{"compound": "(10-10)-oriented ZrNbMn4 surface", "space_group": "P-3m1", "system": "12.5 Å thick film", "method": "GGA-PBEsol", "remark": "doubtful", "WF [eV]": 3.87}
{"compound": "(100)-oriented BaNi2SnSb surface", "space_group": "P4/nmm", "system": "4.5 Å thick film", "method": "r²SCAN", "WF [eV]": 3.41}
{"compound": "(11-20)-oriented KCrSeTe surface", "space_group": "R3m", "system": "3.9 Å thick film", "method": "r²SCAN", "WF [eV]": 3.85}
{"compound": "SrPtGa3", "space_group": "I4mm", "system": "(100) surface, 8.7 Å film", "method": "r²SCAN", "WF [eV]": 3.84}
{"compound": "(100)-oriented CaNbBi2O8 surface", "space_group": "Cmmm", "system": "10.4 Å thick film", "method": "BLYP", "WF [eV]": 6.58}
{"compound": "(11-20)-oriented SrMgPd4Sn2 surface", "space_group": "R-3m", "system": "6.8 Å thick film", "method": "GGA-PBEsol", "WF [eV]": 4.01}
{"compound": "(110)-oriented NbFeIrAl surface", "space_group": "F-43m", "system": "6.4 Å thick film", "method": "r²SCAN+rVV10", "WF [eV]": 4.65}
{"compound": "(010)-oriented Au5Sn2Sb2 surface", "space_group": "C2/m", "system": "4.4 Å thick film", "method": "GGA-PBEsol", "remark": "doubtful: the cells may differ in a second way, such as a distortion that only some of them made, so their differences needn't come from the stated change", "WF [eV]": 4.62}
{"compound": "WPt12", "space_group": "Im-3", "system": "(001) surface, 7.4 Å film", "method": "GGA-PBEsol", "WF [eV]": 5.67}
{"compound": "(110)-oriented Ir2PdGa3 surface", "space_group": "P4/mmm", "system": "10.3 Å thick film", "method": "r²SCAN+D3(BJ)+SOC", "WF [eV]": 4.97}
{"compound": "Au3Sb2", "system": "film, in (0001) orientation,, ~8 Å thick, outermost Au replaced by Ni", "method": "HISS", "WF [eV]": 4.46}
{"compound": "beta-FeB", "space_group": "Pnma", "system": "(001) surface, 5.9 Å film", "lab value": "FeB (Pnma): work function 3.6 eV", "method": "LDA", "WF [eV]": 4.89}